Formula	Symmetry	Case	Theory	Remark	Result
LaV₂Si₂C	P4/mmm	Al atom occupying a Si lattice site, 1 in every 8 substituted	r2SCAN+SOC	-	electronic DOS in a window of about ±0.4 eV centered on the Fermi energy 0.595 states/eV per atom
ordered Sc₅Sb₁.₅As₁.₅	P6̄2m	Ga atom occupying an As lattice site, 1 in every 6 substituted	PBEsol	-	electronic DOS in a window of about ±0.4 eV centered on the Fermi energy 0.802 states/eV per atom
MoNi₅	P6̄2m	W atom occupying a Mo lattice site, 1 in every 6 substituted	OFR2	-	electronic DOS in a window of about ±0.4 eV centered on the Fermi energy 1.132 states/eV per atom
K₃ZnF₆	I4/m	Sr atom occupying a K lattice site (8-fold site), 1 in every 9 substituted	HSEsol	-	electronic DOS in a window of about ±0.4 eV centered on the Fermi energy 0.362 states/eV per atom
V₆CuP	P3	-	HSE06	-	electronic DOS in a window of about ±0.4 eV centered on the Fermi energy 0.747 states/eV per atom
MgTiPdIn	P4mm	Co atom occupying a Pd lattice site, 12.5% Co substitution	r2SCAN	-	electronic DOS in a window of about ±0.4 eV centered on the Fermi energy 0.687 states/eV per atom
La₄GePTe₂	P2/m	neutral Te antisite on the P site, supercell of 32 atoms	PBEsol	-	electronic DOS in a window of about ±0.4 eV centered on the Fermi energy 0.361 states/eV per atom
chromium metal (Cr)	Pm3̄n	-	HISS	-	electronic DOS in a window of about ±0.4 eV centered on the Fermi energy 0.361 states/eV per atom
BaMg₂	P6₃/mmc	-	r2SCAN+rVV10	-	electronic DOS in a window of about ±0.4 eV centered on the Fermi energy 0.769 states/eV per atom
TiRePd5Cu	Immm	-	r2SCAN	-	electronic DOS in a window of about ±0.4 eV centered on the Fermi energy 1.181 states/eV per atom
CaZn2GaSi	I-4m2	-	AM05	-	electronic DOS in a window of about ±0.4 eV centered on the Fermi energy 0.256 states/eV per atom
Rh₃PtAl₄	P4/mmm	-	PBEsol	-	electronic DOS in a window of about ±0.4 eV centered on the Fermi energy 0.312 states/eV per atom
Sr₂Pd₃InSn₄	P4̄m2	-	BEEF-vdW	-	electronic DOS in a window of about ±0.4 eV centered on the Fermi energy 0.443 states/eV per atom
CrPd₅P	P4/mmm	neutral Cr interstitial, supercell of 28 atoms	BLYP	-	electronic DOS in a window of about ±0.4 eV centered on the Fermi energy 0.660 states/eV per atom; spin polarization near E_F 65.39 %; cell spin magnetic moment 18.05 μ_B; maximum atom-resolved spin moment 3.257 μ_B
NbSnS₃Se	Ima2	-	r2SCAN	-	electronic DOS in a window of about ±0.4 eV centered on the Fermi energy 0.347 states/eV per atom
Mg₆Ag₂Ga	P3̄m1	-	rVV10	doubtful	electronic DOS in a window of about ±0.4 eV centered on the Fermi energy 0.295 states/eV per atom
LaPt2ZnSi	P4/nmm	Al substituting for Zn, 25% Al	r2SCAN	-	electronic DOS in a window of about ±0.4 eV centered on the Fermi energy 0.648 states/eV per atom
HfZrRuSi₂	C2/m	-	r2SCAN	-	electronic DOS in a window of about ±0.4 eV centered on the Fermi energy 0.448 states/eV per atom
orthorhombic copper germanium selenide	Imm2	Si atom occupying a Ge lattice site, 1 in every 5 substituted	PBEsol	doubtful: it relaxed to a cell whose proportions differ from the given one's by over 8%	electronic DOS in a window of about ±0.4 eV centered on the Fermi energy 0.205 states/eV per atom
C11b Cr2Al	I4/mmm	Be substituting for Al, 20% Be	SCAN	-	electronic DOS in a window of about ±0.4 eV centered on the Fermi energy 0.682 states/eV per atom
YRh₃P	I4mm	neutral Rh vacancy (12-fold site), supercell of 25 atoms	HSE06	doubtful: the average over energy may be far from the value at the Fermi level itself, and can even change the other way	electronic DOS in a window of about ±0.4 eV centered on the Fermi energy 0.368 states/eV per atom
HfTiMoSi₆	P2	Ta atom occupying a Ti lattice site, 1 in every 4 substituted	optPBE-vdW	-	electronic DOS in a window of about ±0.4 eV centered on the Fermi energy 0.288 states/eV per atom
Sn3Se4	-	sheet	PBEsol	-	electronic DOS in a window of about ±0.4 eV centered on the Fermi energy 0.443 states/eV per atom
triiron silicide (Fe₃Si)	Fm3̄m	Ir atom occupying a Fe lattice site (next to 8 Fe), 1 in every 24 substituted	r2SCAN	-	electronic DOS in a window of about ±0.4 eV centered on the Fermi energy 0.739 states/eV per atom; spin polarization near E_F -46.07 %; cell spin magnetic moment 52.44 μ_B; maximum atom-resolved spin moment 2.684 μ_B